First-principles data

Within r2SCAN + T-matrix and Boltzmann transport, a Cr substitutional on Si (Cr$_{\mathrm{Si}}$) in 3C-carborundum (F$\bar{4}$3m, no. 216) (charge state +2, free-carrier scattering neglected, defect concentration 1 × 10²⁰ cm⁻³) (remark: this method missed its lab check on dopants that give free carriers; the defect's scattering is probably a little low; may not be converged in the phonon mesh) is found to have a κ$_{lat}$(200 K) of 439 W/mK, a κ$_{lat}$(400 K) of 212 W/mK and a κ$_{lat}$(600 K) of 145 W/mK.